DFT results

transition-state theory on RPBE with r2SCAN+rVV10's prefactor run on a single Pt adatom at a B step (with a triangular microfacet) of Mg(0001) (remark: the same calculation in r2SCAN+rVV10 missed its lab check on barriers; the adatom is metastable, as it's lower once it enters or rearranges the surface) finished: jump rate per path parallel to the step at its foot, 25 °C = 140000 s⁻¹, jump rate per path parallel to the step at its foot, 100 °C = 3.8e+06 s⁻¹, jump rate per path parallel to the step at its foot, 250 °C = 1.6e+08 s⁻¹, jump rate per path parallel to the step at its foot, 400 °C = 1.3e+09 s⁻¹
transition-state theory on PBEsol with r2SCAN+rVV10's prefactor run on lone Bi adatom at a square-microfaceted A step on Ag(111) (remark: the same calculation in r2SCAN+rVV10 missed its lab check on barriers) finished: jump rate per path parallel to the step at its foot, 25 °C = 1.7e+06 s⁻¹, jump rate per path parallel to the step at its foot, 100 °C = 2.8e+07 s⁻¹, jump rate per path parallel to the step at its foot, 250 °C = 6.5e+08 s⁻¹, jump rate per path parallel to the step at its foot, 400 °C = 3.7e+09 s⁻¹
transition-state theory on r2SCAN+rVV10 run on single Al adatom at a B-type step on Al(111) with Zn in every other edge site (remark: this method missed its lab check on barriers; the adatom is metastable, as it's lower once it enters or rearranges the surface; the added element's arrangement is assumed) finished: jump rate per path parallel to the step at its foot, 25 °C = 560000 s⁻¹, jump rate per path parallel to the step at its foot, 100 °C = 1.3e+07 s⁻¹, jump rate per path parallel to the step at its foot, 250 °C = 4.7e+08 s⁻¹, jump rate per path parallel to the step at its foot, 400 °C = 3.5e+09 s⁻¹
transition-state theory on RPBE with r2SCAN+rVV10's prefactor run on lone Rh adatom at a square-microfaceted A step on Re(0001) (remark: the same calculation in r2SCAN+rVV10 missed its lab check on barriers) finished: jump rate per path parallel to the step at its foot, 25 °C = 5e-06 s⁻¹, jump rate per path parallel to the step at its foot, 100 °C = 0.020 s⁻¹, jump rate per path parallel to the step at its foot, 250 °C = 260 s⁻¹, jump rate per path parallel to the step at its foot, 400 °C = 50000 s⁻¹
transition-state theory on PBEsol run on lone Co adatom at a square-microfaceted A step on Pd(111) (remark: the same calculation in r2SCAN+rVV10 missed its lab check on barriers; the adatom is metastable, as it's lower once it enters or rearranges the surface) finished: jump rate per path parallel to the step at its foot, 25 °C = 40 s⁻¹, jump rate per path parallel to the step at its foot, 100 °C = 6900 s⁻¹, jump rate per path parallel to the step at its foot, 250 °C = 2.4e+06 s⁻¹, jump rate per path parallel to the step at its foot, 400 °C = 6.3e+07 s⁻¹
transition-state theory on r2SCAN+rVV10 run on a single Sb adatom at a close-packed step of W(110) (remark: this method missed its lab check on barriers; the slab's magnetism may be an artefact) finished: jump rate per path parallel to the step at its foot, 25 °C = 720 s⁻¹, jump rate per path parallel to the step at its foot, 100 °C = 56000 s⁻¹, jump rate per path parallel to the step at its foot, 250 °C = 8.1e+06 s⁻¹, jump rate per path parallel to the step at its foot, 400 °C = 1.3e+08 s⁻¹
transition-state theory on PBEsol with r2SCAN+rVV10's prefactor run on isolated Hf adatom at a close-packed step edge of Pt(100) (remark: the same calculation in r2SCAN+rVV10 missed its lab check on barriers; the adatom is metastable, as it's lower once it enters or rearranges the surface) finished: jump rate per path parallel to the step at its foot, 25 °C = 0.0034 s⁻¹, jump rate per path parallel to the step at its foot, 100 °C = 3.5 s⁻¹, jump rate per path parallel to the step at its foot, 250 °C = 9300 s⁻¹, jump rate per path parallel to the step at its foot, 400 °C = 740000 s⁻¹
transition-state theory on RPBE with PBEsol's prefactor run on lone Au adatom at a square-microfaceted A step on Zr(0001) (remark: the same calculation in r2SCAN+rVV10 missed its lab check on barriers; the program warned about an electronic state; the slab's magnetism may be an artefact) finished: jump rate per path parallel to the step at its foot, 25 °C = 1.1e+06 s⁻¹, jump rate per path parallel to the step at its foot, 100 °C = 1.9e+07 s⁻¹, jump rate per path parallel to the step at its foot, 250 °C = 5e+08 s⁻¹, jump rate per path parallel to the step at its foot, 400 °C = 3.1e+09 s⁻¹